Formula, Symmetry, System, Method, Remark, Result
hydroxyl-covered wurtzite-type ZnO(0001) bearing 5.6 bridge-bonded OH groups per square nanometer, -, "surface Zn atom (bonded to H and 3 O; 1.4 Å below the adsorbate-free surface's top heavy atom) beside reacted B2H6 (rearranged), surface concentration Γ = 0.92 nm⁻²", HSE06 ΔSCF on r2SCAN+rVV10 geometries, "its lab check passed, but had no case like this; the slab has an unscreened polarization field; the slab's own field lowers the top's lines by roughly 0.2 eV against the substrate's; other products may be lower", ΔEB(Zn 2p3/2) relative to the substrate line 0.49 eV
ruthenium aluminide, Pm-3m, "randomly distributed Al vacancies, 2.8 per 100 lattice sites, i.e. 6% of the Al sublattice, ferromagnetic initialization, static lattice, directionally averaged, two-current model", PBEsol + Kubo-Greenwood, spin mixing could raise it; relaxed without spin, ρ_res 16.9 μΩ·cm; ρ_res/c (c = defect concentration) 6.0 μΩ cm per % of sites
ordered In0.5Al0.5P, P-4m2, Hf-on-Al substitution, r²SCAN, -, unpaired electron count at charge +1 0.0; unpaired electron count at charge 0 1
potassium ad-atom on a free-standing GaSe sheet one layer thick, -, -, rev-vdW-DF2, such values missed their lab check, (+/−) level relative to the valence band maximum 1.96 eV; (+/−) level's depth below the conduction band minimum -0.09 eV; vacuum-aligned ε(+1/-1) -4.06 eV
amorphous oxide of In and Ga in the atomic ratio 2:1, -, "Ga atom (neighbours O at 1.83, 1.86, 1.87 and 1.89 Å; nearest metal Ga at 3.07 Å; 1.77 Å from the defect) at an O vacancy (charge +2; the missing O was bonded to 3 In and 1 Ga; nearest metals Ga at 1.8 Å, In at 2.1 Å, In at 2.1 Å, In at 2.6 Å and Ga at 3.8 Å)", HSE06 ΔSCF on r2SCAN geometries, "not checked against measurements; a learned potential made the glass; includes a lasting rearrangement of the glass; without the cell's charged background, about 0.2 eV higher per unit of positive charge", "EB(Ga 2p) − ⟨EB(Ga 2p, defect-free film)⟩ 0.05 eV"
(101) face of α-cristobalite (SiO2) bearing 4.9 single silanols (≡Si–OH) per square nanometre, -, "reaction O-H* + ZrCp(NMe2)3 → O-Zr(NMe2)3* + CpH (first ligand exchange), A_cell = 1.63 nm²", HSE06-D3(BJ)//r2SCAN+rVV10 with a ωB97M-V cluster correction, not checked against measurements; other bonds change too, "E(separated products) − E(separated reactants) -2.21 eV; reaction energy ΔE from non-interacting reactants to adsorbed products, desorption not included -1.52 eV"
Al(CH3CH(CH2)CH3)2Cl* → Al(CH3CH(CH2)CH3)2* + Cl* on the Al-terminated Ni2Al3(10-11) surface, -, -, optB88-vdW//rev-vdW-DF2, this method puts whole depositions too far uphill, reaction energy at infinite separation of the adsorbed species -0.10 eV
interstitial O near the interface of amorphous Al2O3 on monolayer MoS2, -, "5.5 Å into the amorphous Al2O3 from interface 1, bonded to 2 Al + 1 O at charge +1, bonded to 3 Al at charge -2", HISS, one site in one model; a metastable level in HSE06; its depth differs with its charge; the same calculation in HSE06 missed its lab check, ε(0/-1) − E_VBM (monolayer MoS2) 1.30 eV
Si0.5Ge0.5(100)-(2×1) with one H per dimer atom plus 6.5 additional O per nm², -, "recoil ejection of SiO from the surface, kick along the outward normal to the group SiO as a whole with ligands that it shared with its neighbours, which has 2 Si-Si, 1 Si-Ge and 1 O-Si bonds to the surface and whose Si lies 3.56 Å below the highest atom, 1.22 nm² cell at 0 K", r²SCAN, Bader's method divides the host's own bonds unreliably, "q(Si) of the kicked atom (Bader partitioning, before recoil) 0.92 e; mean Bader charge on the bonded Ge neighbors before the kick 0.76 e; mean Bader charge on the bonded Si neighbors before the kick 0.97 e"
oxidation of the Si–H bond in the SiGe cluster model Si(GeH3)(SiH3)2–H by H2O2 in aqueous solution, -, "stepwise oxidation mechanism, 3 additional explicit waters, etchant concentration 1 mol/L", ωB97M-V/SMD//B3LYP-D4, this method missed its lab check, "ΔEel(separated reactants → reactant complex) -22.2 kJ mol⁻¹; electronic energy of TS1 (Si–O bond formation and 2 H transfers) relative to the separated reactants 56.4 kJ mol⁻¹; electronic energy of the adduct intermediate relative to the separated reactants 54.3 kJ mol⁻¹; electronic energy of transition state 2 with respect to the isolated reactants, H-O formation, Si-H cleavage and O-O cleavage 103.5 kJ mol⁻¹; electronic energy of the product complex relative to the isolated reactants -436.8 kJ mol⁻¹"
InAlP2 (space group P-4m2) in which Mg replaces 6.25% of the Al atoms (6.8×10²⁰ cm⁻³), -, "long-range-ordered alloy, regularly spaced neutral dopants, constrained to the pristine r2SCAN cell, no SO coupling", r²SCAN, not checked against measurements, Fermi level position below the valence band maximum 0.197 eV; depth of the Fermi level below the CBM 2.123 eV
"aminated monoclinic HfO2(001), with 3.8 bridging NH2 and 3.8 bridging OH per nm²", -, "reaction N-H* + AlMe3 → N-AlMe2* + CH4 (first ligand exchange), A_cell = 1.06 nm²", transition-state theory on HSE06-D3(BJ)//r2SCAN+rVV10, r2SCAN+rVV10 missed its lab check on barriers, common logarithm of the reaction rate in s⁻¹ per open site under 1 Torr of reactant gas at 400 °C 4.2; decadic logarithm of the unimolecular rate constant (s⁻¹) for reaction of the adsorbed complex at 100 °C -1.0; decadic logarithm of the unimolecular rate constant (s⁻¹) for reaction of the adsorbed complex at 200 °C 1.9; decadic logarithm of the unimolecular rate constant (s⁻¹) for reaction of the adsorbed complex at 300 °C 3.8; decadic logarithm of the unimolecular rate constant (s⁻¹) for reaction of the adsorbed complex at 400 °C 5.2
rutile TiO2, P42/mnm, "Os on Ti's site, charge +3, spin 1/2, about D2h symmetry, nucleus: Ti with 6 O at 1.85 to 2.07 Å, 3.07 Å from the atom with the most spin, mean of 2 alike", PBEsol on HSE06 geometries, "not checked against measurements; the sign means little, as η is near 1", ⁴⁷Ti QCC 9.89 MHz
H_i in a-In-W-Zn-O (In:W:Zn = 3:1:2), -, S2 (155-atom structural model), HISS + transition-state theory with r2SCAN prefactors, "a learned potential made the glass; the activation energy is too high, to judge by measurements on In-Ga-Zn oxides", "log D (base 10, D in cm²/s) for the +1 charge state at 100 °C -16.5; log D (base 10, D in cm²/s) for the +1 charge state at 200 °C -13.2; log D (base 10, D in cm²/s) for the +1 charge state at 300 °C -11.2; log D (base 10, D in cm²/s) for the +1 charge state at 400 °C -9.8"
amorphous oxide of Ga and Zn in the atomic ratio 1:5, -, "Zn atom (neighbours O at 1.86, 1.91 and 2.02 Å; nearest metal Ga at 2.92 Å), defect-free, melt-quenched sample 4", r²SCAN, not checked against measurements; a learned potential made the glass, initial-state Zn 1s binding energy relative to the average for zinc in the defect-free film 0.68 eV
reaction BH3* → BH2* + H* on Rh(111) precovered with 1.3 hfac per nm², -, "1.57 nm² cell, hfac: hexafluoroacetylacetonate", rev-vdW-DF2, this method missed its lab check on clean surfaces' barriers; any barrier to entering the layer is left out, ETS relative to the gas-phase reactant -2.59 eV